Computed values

| crystal | case | functional | remark | result |
|---|---|---|---|---|
| RuO4 adsorbed on hydroxylated monoclinic HfO2(-111), with 2.3 terminal OH and 2.3 bridging OH per nm² | coverage 0.76 per nm², intact | RPA@PBEsol//r²SCAN+rVV10 | not checked against measurements | energy of adsorption, negative when adsorption is favorable -1.21 eV |
| iPrOH adsorbed on bare Ir(111) | coverage 0.98 per nm², intact | r²SCAN+rVV10 | this method missed its lab check | energy of adsorption, negative when adsorption is favorable -1.03 eV |
| SiH2Cl2 adsorbed on Ni/Si-terminated NiSi(111) precovered with 1.9 acac per nm² | 1.54 nm² cell, acac: acetylacetonate | rev-vdW-DF2 | this method missed its lab check on clean surfaces | Ead (negative = bound) -0.52 eV |
| CH3NH2 adsorbed on Co/Si-terminated CoSi2(110) | - | optB88-vdW//rev-vdW-DF2 | the same calculation in rev-vdW-DF2 missed its lab check | Ead (negative = bound) -1.24 eV; formation energy relative to CH4(g), NH3(g) and H2(g) -0.21 eV |
| HCl adsorbed on α-quartz SiO2(10-10) with 7.6 vicinal silanols per nm² | non-dissociative adsorption, θ = 0.76 nm⁻² | HSE06-D3//r²SCAN+rVV10 | the same calculation in r2SCAN+rVV10 missed its lab check | energy of adsorption, negative when adsorption is favorable -0.41 eV |
| adsorbed CH3NH2 on W(110) | - | rev-vdW-DF2 | this method missed its lab check | Ead (negative = bound) -1.39 eV; formation energy relative to CH4(g), NH3(g) and H2(g) -0.35 eV |
| SiH2I2 adsorbate on Ni-terminated δ-Ni2Si(100) (lattice axes b < a < c) | - | optB88-vdW//rev-vdW-DF2 | the same calculation in rev-vdW-DF2 missed its lab check; an adsorbate has partly split; some starts fell apart, so it may be short-lived | Ead (negative = bound) -2.52 eV; formation energy relative to HI(g), SiH4(g) and H2(g) -3.88 eV |
| HBr adsorbed on Si-terminated TiSi(210) (axes b < c < a) | - | optB88-vdW//rev-vdW-DF2 | the same calculation in rev-vdW-DF2 missed its lab check | Ead (negative = bound) -0.56 eV |
| HBr adsorbed on hydroxylated α-Al2O3(0001), with 15.3 bridging OH per nm² | coverage 0.73 per nm², intact | ωB97M-V//r²SCAN+rVV10 | not checked against measurements; at best metastable, as a reacted form is lower in r2SCAN+rVV10 | energy of adsorption, negative when adsorption is favorable -0.29 eV |
| Mo(NtBu)2(NMe2)2 adsorbed on Si(100)-(2×1), with one H on each dimer atom | non-dissociative adsorption, θ = 0.42 nm⁻² | RPBE-D3//r²SCAN+rVV10 | not checked against measurements | energy of adsorption, negative when adsorption is favorable -0.63 eV |
| HF adsorbed on Ru/Si-terminated CsCl-type RuSi(110) | - | optB88-vdW//rev-vdW-DF2 | the same calculation in rev-vdW-DF2 missed its lab check | Ead (negative = bound) -0.20 eV |
| dicobalt hexacarbonyl tert-butylacetylene adsorbed on bare bixbyite In2O3(111) | non-dissociative adsorption, θ = 0.56 nm⁻² | rev-vdW-DF2//r²SCAN+rVV10 | not checked against measurements; at best metastable, as a reacted form is lower in r2SCAN+rVV10; a bond of the surface opens | energy of adsorption, negative when adsorption is favorable -1.07 eV |
| C2H2 adsorbed on bare Ru(0001) | coverage 0.99 per nm², intact | rev-vdW-DF2 | the same calculation in r2SCAN+rVV10 missed its lab check | energy of adsorption, negative when adsorption is favorable -3.21 eV |
| NH2 adsorbed on OH/H2O-terminated GaN(0001), 3 OH and 1 H2O per 4 top Ga atoms | non-dissociative adsorption, θ = 0.95 nm⁻² | rev-vdW-DF2//r²SCAN+rVV10 | not checked against measurements; the slab has an unscreened polarization field; the surface is metastable, as it has a lower form | energy of adsorption, negative when adsorption is favorable -0.38 eV |
| AlMe2(OiPr) adsorbed on bare Ni(111) | coverage 1.20 per nm², intact | r²SCAN+rVV10 | this method missed its lab check; counts from the monomer, though the vapour can be largely dimers; at best metastable, as a reacted form is lower in r2SCAN+rVV10 | energy of adsorption, negative when adsorption is favorable -1.84 eV |
| H2O on a Ge(100)-(2×1) slab whose dimer atoms each carry one Cl | non-dissociative adsorption, θ = 0.78 nm⁻² | ωB97M-V//r²SCAN+rVV10 | not checked against measurements | energy of adsorption, negative when adsorption is favorable -0.61 eV |